Relaxed structures from a DFT study of these cases:
- cleavage on the (110) plane of NiSi (Pnma); MnP-type structure, axes b < a < c
- the (110) surface of NiSi (Pnma); MnP-type structure, axes b < a < c, a corrugated cut whose sides interlock by 0.40 Å, with Si outermost on both sides

They can include metastable forms, forms that only their symmetry keeps from distorting, and reference structures, such as a clean host or a free molecule. Many lattices were held, and may come from another functional. Learned potentials proposed many of the starting structures, and made any amorphous part.

A slab (24 Ni and 24 Si atoms), relaxed in r2SCAN with the first 12 atoms held:
48
Lattice="5.5608 0 0 0 6.1083 0 0 0 29.3" pbc="T T F"
Si 3.246 5.808 12.771
Ni 1.05 5.077 13.25
Ni 3.83 1.956 13.294
Si 0.465 1.226 13.772
Si 5.096 3.671 14.171
Ni 1.731 2.94 14.65
Ni 4.511 5.928 14.694
Si 2.315 5.197 15.172
Si 3.246 1.534 15.571
Ni 1.05 0.803 16.05
Ni 3.83 3.79 16.094
Si 0.465 3.06 16.572
Ni 1.836 4.006 6.611
Si 2.648 6.107 6.881
Si 3.169 2.292 7.097
Ni 1.08 1.569 7.817
Ni 3.862 4.442 7.796
Si 0.385 3.74 8.181
Si 5.071 0.077 8.512
Ni 4.488 2.266 9.087
Ni 1.719 5.437 9.052
Si 2.361 1.563 9.597
Si 3.255 4.014 9.975
Ni 1.053 3.269 10.433
Ni 3.843 0.158 10.541
Si 0.46 5.516 10.952
Si 5.11 1.867 11.365
Ni 1.732 1.117 11.847
Ni 4.514 4.112 11.907
Si 2.318 3.37 12.366
Si 5.099 5.498 16.977
Ni 1.734 4.756 17.436
Ni 4.512 1.642 17.496
Si 2.33 0.893 17.978
Si 3.24 3.352 18.392
Ni 1.063 2.602 18.802
Ni 3.833 5.599 18.91
Si 0.474 4.854 19.368
Si 5.141 1.197 19.746
Ni 1.708 0.493 20.257
Ni 4.5 3.431 20.291
Si 2.291 2.683 20.831
Si 3.166 5.128 21.162
Ni 3.861 1.191 21.526
Ni 1.082 4.426 21.548
Si 0.389 0.467 22.246
Si 5.428 2.761 22.462
Ni 4.617 4.862 22.732

A slab (24 Ni and 24 Si atoms), relaxed in r2SCAN with the first 13 atoms held:
48
Lattice="5.5608 0 0 0 6.1083 0 0 0 28.8" pbc="T T F"
Si 0.465 1.226 12.372
Si 5.096 3.671 12.771
Ni 1.731 2.94 13.25
Ni 4.511 5.928 13.294
Si 2.315 5.197 13.772
Si 3.246 1.534 14.171
Ni 1.05 0.803 14.65
Ni 3.83 3.79 14.694
Si 0.465 3.06 15.172
Si 5.096 5.505 15.571
Ni 1.731 4.775 16.05
Ni 4.511 1.653 16.094
Si 2.315 0.923 16.572
Ni 1.045 1.872 6.577
Ni 3.84 4.72 6.645
Si 0.394 3.996 6.751
Si 5.203 0.253 7.123
Ni 4.54 2.397 7.777
Ni 1.715 5.57 7.794
Si 2.445 1.642 8.186
Si 3.205 4.037 8.632
Ni 3.852 0.154 9.109
Ni 1.056 3.323 9.089
Si 0.423 5.546 9.594
Si 5.097 1.886 9.964
Ni 1.729 1.125 10.434
Ni 4.501 4.129 10.54
Si 2.316 3.369 10.983
Si 3.232 5.837 11.369
Ni 3.833 1.97 11.901
Ni 1.049 5.084 11.855
Si 3.24 3.361 16.975
Ni 1.052 2.632 17.431
Ni 3.832 5.621 17.483
Si 0.482 4.867 18.022
Si 5.096 1.218 18.366
Ni 1.713 0.506 18.836
Ni 4.524 3.446 18.9
Si 2.284 2.764 19.39
Si 3.208 5.141 19.672
Ni 3.78 1.294 20.276
Ni 1.128 4.492 20.377
Si 0.339 0.573 20.753
Si 5.084 2.997 21.218
Ni 4.492 5.13 21.449
Ni 1.662 2.183 21.535
Si 2.495 0.138 21.97
Si 2.752 3.942 22.331

A slab (24 Ni and 24 Si atoms), relaxed in r2SCAN with the first 13 atoms held:
48
Lattice="5.5608 0 0 0 6.1083 0 0 0 28.8" pbc="T T F"
Si 0.465 1.226 12.372
Si 5.096 3.671 12.771
Ni 1.731 2.94 13.25
Ni 4.511 5.928 13.294
Si 2.315 5.197 13.772
Si 3.246 1.534 14.171
Ni 1.05 0.803 14.65
Ni 3.83 3.79 14.694
Si 0.465 3.06 15.172
Si 5.096 5.505 15.571
Ni 1.731 4.775 16.05
Ni 4.511 1.653 16.094
Si 2.315 0.923 16.572
Ni 0.592 0.996 6.569
Si 3.894 0.34 6.691
Si 0.859 3.224 6.704
Ni 1.968 5.26 7.516
Ni 5.048 4.753 7.564
Ni 4.516 2.24 7.806
Si 2.22 1.464 8.11
Si 3.225 3.848 8.604
Ni 1.023 3.278 9.112
Ni 3.805 0.131 9.168
Si 0.501 5.561 9.447
Si 5.08 1.819 10.007
Ni 1.715 1.119 10.439
Ni 4.521 4.11 10.516
Si 2.335 3.374 10.979
Si 3.24 5.821 11.373
Ni 1.051 5.075 11.817
Ni 3.822 1.963 11.921
Si 3.24 3.361 16.972
Ni 1.05 2.633 17.432
Ni 3.833 5.622 17.483
Si 0.481 4.87 18.021
Si 5.095 1.219 18.367
Ni 1.713 0.509 18.833
Ni 4.521 3.449 18.896
Si 2.284 2.768 19.39
Si 3.209 5.146 19.675
Ni 3.777 1.3 20.277
Ni 1.126 4.499 20.373
Si 0.34 0.582 20.752
Si 5.081 3.005 21.214
Ni 1.657 2.195 21.537
Ni 4.493 5.14 21.45
Si 2.499 0.156 21.977
Si 2.748 3.957 22.327

A slab (24 Ni and 24 Si atoms), relaxed in r2SCAN with the first 14 atoms held:
48
Lattice="5.5608 0 0 0 6.1083 0 0 0 29.7" pbc="T T F"
Ni 1.049 5.078 12.728
Ni 3.829 1.957 12.772
Si 0.464 1.227 13.25
Si 5.094 3.672 13.649
Ni 1.729 2.941 14.128
Ni 4.51 5.928 14.172
Si 2.314 5.198 14.65
Si 3.245 1.534 15.049
Ni 1.049 0.804 15.528
Ni 3.829 3.791 15.572
Si 0.464 3.061 16.05
Si 5.094 5.506 16.449
Ni 1.729 4.776 16.928
Ni 4.51 1.654 16.971
Si 3.059 0.578 6.946
Ni 1.119 1.641 7.358
Ni 3.847 4.605 7.401
Si 0.419 3.761 7.558
Si 5.232 0.086 8.018
Ni 4.489 2.226 8.487
Ni 1.733 5.422 8.539
Si 2.362 1.604 9.156
Si 3.252 3.946 9.443
Ni 1.037 3.271 9.928
Ni 3.838 0.107 9.951
Si 0.461 5.509 10.446
Si 5.069 1.859 10.801
Ni 1.726 1.106 11.339
Ni 4.507 4.105 11.388
Si 2.317 3.37 11.844
Si 3.244 5.814 12.241
Si 2.314 0.919 17.458
Si 3.241 3.363 17.855
Ni 1.052 2.628 18.311
Ni 3.832 5.627 18.36
Si 0.49 4.874 18.899
Si 5.098 1.224 19.253
Ni 1.721 0.517 19.749
Ni 4.522 3.462 19.772
Si 2.307 2.787 20.256
Si 3.197 5.129 20.543
Ni 3.826 1.311 21.16
Ni 1.07 4.507 21.212
Si 0.326 0.538 21.681
Si 5.14 2.972 22.141
Ni 1.711 2.127 22.298
Ni 4.439 5.092 22.341
Si 2.5 0.046 22.754
